DFT results

At the Boltzmann equation in PET-MAD, on a structure that the potential relaxed and DFT didn't level, Al6Ba4O13 in I-43m (temperature: 300) shows a coherence fraction κ_C/κ_L at 300 K (MLIP, BTE) of 36.67 %, a MLIP-BTE ratio of four-phonon to total scattering for heat-conducting modes at T = 300 K of 15.2 %, a phonon MFP at 50% of cumulative κ_L at 300 K from the Boltzmann transport equation with an MLIP of 2.1 nm, a κ_ph(300 K) along a from Boltzmann transport with a machine-learned force field of 1.49 W/m-K, a κ_lat along the b axis at 300 K from the phonon Boltzmann equation with a machine-learned potential of 1.49 W/m-K and a κ_L,c(300 K) from MLIP + phonon BTE of 1.49 W/m-K.